Computed values

* tetragonal SrAg2Se2 (space group I4/mmm): r²SCAN formation enthalpy -0.95 eV atom⁻¹
* orthorhombic Cs2Pd3ThS6 (space group Fmmm): r2SCAN+rVV10 formation enthalpy -1.26 eV atom⁻¹
* hexagonal Cs2Co3S4 (space group P63/mmc): r²SCAN formation enthalpy -0.83 eV atom⁻¹
* orthorhombic BaIrSi (space group Cmce): r²SCAN formation enthalpy -0.84 eV atom⁻¹